DFT results

With r²SCAN+rVV10, we obtain for the etch step (*Si)2(*SiF)SiF + HF(g) → (*Si)2SiF2 + *SiHF (HF breaking the Si-Si dimer bond; doped with As; As in place of a subsurface Si, two bonds from the site) on fluorine-passivated Si(100)-2×1 surface with one fluorine atom on each dimer atom (in-plane cell area of 1.18 nm²) (remark: a state is metallic, and so sensitive to the k-mesh; for very heavy doping, and the dopant's effect is uncertain by about 0.1 eV) a change in surface-normal dipole per cell with products adsorbed vs. the pre-reaction surface (outward positive) of 0.12 e Å.